DFT results

Compound, System, Functional, Remark, Result
a-SiO2 with 4.1 Si-CH3 groups/nm², "etch step (*O)2Si(CH3)2 + H2O(g) → (*O)Si(CH3)2(OH) + *OH (H2O breaking the Si-O back bond), attack on the 1.64 Å bond of the Si with pre-reaction bonds to O (1.64, 1.65 Å) and C (1.84, 1.85 Å), in a cell of 1.45 nm²", HSE06-D3(BJ)//r2SCAN+rVV10, not checked against measurements; one patch of a glass that a learned potential made; one site of one small amorphous model, "adsorption energy before reaction (negative if bound) -0.41 eV; reaction energy (from the separated reactants to the product, at the best site found) -0.81 eV"
Si(111):H (1 H per top Si), "etch step (*Si)3Si(NH2) + H2O(g) → (*Si)2Si(NH2)(OH) + *SiH (H2O breaking the Si-Si back bond), A_cell = 1.15 nm²", RPBE//r2SCAN+rVV10, not checked against measurements, adsorption energy before reaction (negative if bound) -0.08 eV; reaction energy (from the separated reactants to the product) 0.61 eV